r2SCAN on r2SCAN+rVV10 geometries gives the adsorbed product of the step O-Hf(NEtMe)3* + Me2NNH2 → O-Hf(NEtMe)2(NHNMe2)* + HNEtMe (earlier: Hf(NEtMe)4 binds at O-H and loses NEtMe as HNEtMe) on OH-terminated α-cristobalite SiO2(101) bearing 4.9 single Si–OH groups per square nanometer (surface coverage 0.61 nm⁻²) (remark: the product may have lower forms) a shift of the vacuum level by the adsorbate (relative to the adsorbate-free surface) of -0.54 eV.